DFT results

r2SCAN+rVV10 predicts that a gain peak (mostly the O-H stretch of hydrogen-bonded OH bonded to Hf and Si) in the infrared difference spectrum (after less before, reacting groups only, field normal to the surface, 20 cm-1 line width) of the step O-HfI3* + H2O → O-HfI2(OH)* + HI (earlier: HfI4 binds at O-H and loses I as HI) on Q³ α-cristobalite SiO$_2$(101) surface (4.9 SiOH nm⁻²) (1.6 nm² cell) (remark: such values missed their lab check in r2SCAN+rVV10; the product may have lower forms) has a harmonic wavenumber of 3520 1/cm.